Calculated properties

r2SCAN+rVV10 gives a C atom (bonded to 3 H and Ga; one of 2 alike) of intact adsorbed GaMe2(OiPr) on silanol-terminated SiO2 (α-cristobalite, (101) face) with 4.9 single ≡Si–OH sites per nm² (areal coverage of 0.61 per square nanometer) a bond length C-H of 1.09 Å, a bond length C-Ga of 1.95 Å and a height above the adsorbate-free surface's top heavy atom of 1.3 Å.